First-principles data

## low-density a-InGaZnO<sub>4</sub> (ρ = 5.24 g/cm³), O atom (bonded to 2 In and 1 Ga; 3.12 Å from the defect) at interstitial H (charge -1; as H on metal; nearest metals Zn at 1.6 Å, Zn at 1.7 Å, Ga at 3.0 Å, In at 3.1 Å and Zn at 3.1 Å)
HSE06 on r2SCAN geometries results
remark: such values missed their lab check; a learned potential made the glass; usually not the lowest form at this charge; includes a lasting rearrangement of the glass; the sign means little, as η is near 1
quadrupole coupling C_Q of ¹⁷O: 4.72 MHz